| crystal | space group | system | theory | remark | result | lab value |
|---|---|---|---|---|---|---|
| BaLu3 | P4/mmm | - | GGA-PBEsol | - | electronic density of states near the Fermi level (within about 0.2 eV) 1.556 states/eV per atom; mean Fermi velocity ⟨v_F⟩ 2.679 10⁵ m/s; Voigt–Reuss–Hill shear modulus 18.14 GPa; aggregate Young's modulus Y (VRH) 45.36 GPa; C11 67.59 GPa; C12 1.11 GPa | - |
| rhombohedral In5PSb4 | No. 160 | -3% (0001) biaxial strain | BLYP | - | atomic volume 35.5 Å3/atom | - |
| orthorhombic La-Zn-Cu compound La2ZnCu | No. 38 | - | PET-OMat-S (machine-learned potential) | - | ΔH_f -0.21 eV per atom | - |
| monoclinic Ni-Nb compound NiNb | No. 11 | at the lattice parameters of NiHf | HSE | without LO-TO splitting | top zone-centre optical mode 214 1/cm | - |
| tetragonal Pd-Au-In compound PdAu2In | No. 123 | - | GGA-PBEsol | - | Debye temperature derived from elastic moduli 186.3 K | - |
| orthorhombic MgZn4Se4Te | No. 44 | - | WC | - | electron effective mass m* 0.10 m₀ | - |
| MgMoN2 | P63/mmc | at 12 GPa | r²SCAN | - | C33 627.4 GPa; C44 219.3 GPa; polycrystalline Poisson's ratio ν (Hill average) 0.208; polycrystalline P-wave velocity 9.693 km s⁻¹; polycrystalline transverse sound velocity 5.886 km s⁻¹; Debye temperature derived from elastic moduli 922.1 K | - |
| trigonal dizirconium carbide | No. 162 | - | HSE | - | electronic density of states near the Fermi level (within about 0.2 eV) 0.740 states/eV per atom | - |
| trigonal GaSnSe3 (gallium tin selenide) | No. 162 | - | rMS-RPBEl | - | calculated VBM–CBM gap 0.20 eV | - |
| tetragonal V-Cr-Fe compound V4CrFe | No. 123 | - | PET-OMAD-S (machine-learned potential) | - | wavenumber of the lowest-lying optical phonon at the Brillouin zone centre (negative if imaginary) 114.5 1/cm | - |
| ScZrRu2 | P4/mmm | - | OFR2 | - | atomic volume 16.6 Å3/atom | - |
| α-Bi2SeO5 | Aem2 | - | GGA-PBEsol | doubtful: it includes the strain energy of another functional's geometry | ΔH_f -0.98 eV per atom | formation enthalpy -902.5 kJ/mol (polycrystal, 298.15 K, solution calorimetry) |
| rhombohedral MnHfO3 (manganese hafnium oxide) | No. 148 | at the lattice parameters of MnPtO3 | vdW-DF-cx | - | calculated VBM–CBM gap 1.94 eV | - |
| tetragonal MgLaNS | No. 123 | - | r²SCAN | doubtful | harmonic mean of the directional hole effective masses 0.579 m₀ | - |
| orthorhombic CdHg2ZnTe4 (cadmium mercury zinc telluride) | No. 38 | - | Stillinger-Weber (force field) | - | atomic volume 32.4 Å3/atom | - |
| orthorhombic Ba-Zn-Sn compound Ba2Zn3Sn | No. 25 | - | PET-OMat-S (machine-learned potential) | - | Voigt–Reuss–Hill shear modulus 11.28 GPa; aggregate Young's modulus Y (VRH) 29.96 GPa; polycrystalline Poisson's ratio ν (Hill average) 0.328; polycrystalline P-wave velocity 2.906 km s⁻¹; polycrystalline transverse sound velocity 1.470 km s⁻¹; Debye temperature derived from elastic moduli 155.8 K | - |